First-principles data

With r2SCAN on r2SCAN+rVV10 geometries, we obtain for a surface Cu atom (bonded to 8 Cu, and to C of the adsorbate; 0.1 Å above the adsorbate-free surface's top heavy atom; one of 2 alike) beside reacted MgCp2 (split into C5H5Mg (on Cu) and C5H5 (on Cu)) on pristine copper (100) substrate (θ = 0.99 nm⁻²) (remark: other products may be lower) an initial-state Bader charge of Cu (no core hole) of 0.14 e and a q$_{Bader}$(Cu) with the core hole (hole charge included) of 0.62 e.